Computed values

| crystal | case | functional | remark | Arrhenius desorption activation energy of the intact molecule at 400 °C [eV] | log10 of the molecular desorption rate constant in s⁻¹ at 250 °C | log10 of the molecular desorption rate constant in s⁻¹ at 400 °C | log10 of the molecular desorption rate constant in s⁻¹ at 550 °C |
|---|---|---|---|---|---|---|---|
| amorphous SiO2 with 4.1 OH per nm² | MoCl5 adsorbed on a full inhibitor layer of bis(dimethylamino)dimethylsilane (bound by SiMe2(NMe2)2 + H* → SiC4H12N* + C2H7N; 2.1 per nm²), less one molecule per cell,, 1.45 nm² cell | transition-state theory on HSE06-D3(BJ)//r²SCAN+rVV10 | not checked against measurements; a better pose may have been missed; one patch of a glass that a learned potential made; the reference layer relaxed to a lower form; the slab has a lower form; with estimated vibrations | 0.79 | 9.9 | 11.7 | 12.7 |